crystal & space group & system & theory & remark & result \\
\hline
InPt$_2$Sc(110) surface & Fm$\bar{3}$m, #225 & 11.5 Å thin film & DFT (LDA) & doubtful: it includes the strain energy of another functional's geometry & E$_{surf}$ 1.36 J m⁻² \\
Pd$_3$PtMg$_2$ & Cmmm, #65 & - & DFT-r2SCAN & - & electronic density of states near the Fermi level (within about 0.4 eV) 0.447 states/eV per atom \\
cubic perovskite BaMoO3 & Pm-3m & - & HISS & - & electronic density of states near the Fermi level (within about 0.4 eV) 0.312 states/eV per atom \\
GeSi$_7$C$_7$Sn & Cm, #8 & neutral Ge-on-Si antisite ($\mathrm{Ge_{Si}}$) (site 5 of 7), 48-atom host supercell & DFT-HSE06 & - & electronic density of states near the Fermi level (within about 0.4 eV) 0.068 states/eV per atom \\
Ca$_6$GeO$_8$ & Fm$\bar{3}$m, #225 & neutral interstitial Li ($\mathrm{Li_{i}}$), 30-atom host supercell & r2SCAN+D3(BJ)-ATM & - & net spin magnetisation per cell 1 Bohr magnetons; maximum local spin moment 0.183 Bohr magnetons \\
AgSbF4 & P4/mmm & - & PET-MAD-S 1.6 (machine-learned potential) & - & stiffness matrix element C44 19.42 GPa; ν$_H$ 0.336; longitudinal wave speed c$_L$ in a polycrystal 4.693 km s⁻¹; polycrystalline transverse sound velocity 2.333 km s⁻¹; Debye temperature (elastic) 319.0 K \\
InGa3Se4 & - & Ge substituting for Ga (site 3 of 3) in a sheet, 1 in 12 & DFT-PBEsol & doubtful & substitution energy 1.53 eV \\
Rb$_2$AsOF$_5$(100) surface & I4mm, #107 & 8.9 Å thin film & SevenNet-0 (machine-learned potential) & - & E$_{surf}$ 0.15 J m⁻² \\
Hf2RuAl3 & R-3m & neutral Hf vacancy, 24-atom cell, from the pure elements & N12 & - & E$_{form}$ 3.28 eV \\
Cu$_5$Ag$_4$ & P3m1, #156 & Au dopant on an Ag site ($\mathrm{Au_{Ag}}$) (site 3 of 4), 25% Au-doped & LAK & - & electronic density of states near the Fermi level (within about 0.4 eV) 0.285 states/eV per atom \\
TaSi$_2$C$_3$(110) surface & Cmc2$_1$, #36 & 9.8 Å thin film & DFT-r2SCAN & - & calculated bandgap energy 0.00 eV \\
IrScY & P31m, #157 & La dopant on an Y site ($\mathrm{La_{Y}}$), 1 out of 9 & DFT-r2SCAN & - & electronic density of states near the Fermi level (within about 0.4 eV) 0.944 states/eV per atom \\
ZnGeO3 & Pnma & In substituting for Zn, 1 in 8 & DFT-HSE06 & doubtful: it includes the strain energy of another functional's geometry & substitution energy 1.84 eV \\
Ca2GaAl & Cmcm & Si substituting for Al, 1 in 8 & DFT-PBEsol & - & electronic density of states near the Fermi level (within about 0.4 eV) 0.632 states/eV per atom \\
SrNiO3 & Pm-3m & - & AM05 & doubtful & electronic density of states near the Fermi level (within about 0.4 eV) 1.107 states/eV per atom; maximum local spin moment 0.323 Bohr magnetons \\
GaIn$_6$Mg$_2$ & Immm, #71 & - & DFT (LDA) & doubtful: it includes the strain energy of another functional's geometry & heat of formation -0.04 eV atom⁻¹ \\
Rb$_2$As$_2$SSe$_3$ & P1, #1 & Sn dopant on an As site ($\mathrm{Sn_{As}}$) (site 1 of 2), 1 out of 8 & r2SCAN+rVV10 & - & net spin magnetisation per cell 1 Bohr magnetons; maximum local spin moment 0.169 Bohr magnetons \\
La2AsSe & I41/amd & (001) surface, 6.1 Å film & r2SCAN+SOC & - & electronic density of states near the Fermi level (within about 0.2 eV) 0.495 states/eV per atom \\
In$_2$Pd$_4$Mg$_3$ & P$\bar{3}$m1, #164 & neutral In vacancy ($\mathrm{V_{In}}$), 36-atom host supercell, chemical potentials taken from the elemental phases & DFT-HSE06 & doubtful: it includes the strain energy of another functional's geometry & E$_{form}$ 2.21 eV \\
PdPt$_2$Ni$_2$Ru & I$\bar{4}$m2, #119 & - & DFT-r2SCAN & doubtful & Debye temperature (elastic) 348.2 K \\
Fe2CoPt3Ni2 & Pmmm & neutral Co-on-Pt antisite (next to 4 Fe, 4 Ni and 4 Pt), 32-atom cell & DFT-r2SCAN & - & electronic density of states near the Fermi level (within about 0.4 eV) 0.468 states/eV per atom; spin polarisation near the Fermi level -44.06 %; net spin magnetisation per cell 45.91 Bohr magnetons; maximum local spin moment 3.349 Bohr magnetons \\
CuMn$_4$O$_8$ & C2/m, #12 & - & DFT-PBEsol & - & atomic volume 10.6 Å^3/atom \\
HfScAs & P4/nmm, #129 & - & DFT-r2SCAN & - & electronic density of states near the Fermi level (within about 0.4 eV) 0.704 states/eV per atom \\
Si4PN3 & C2/m & - & MS-B86bl & doubtful: the gap is so narrow that the bands may be inverted & electron band mass 0.39 mₑ \\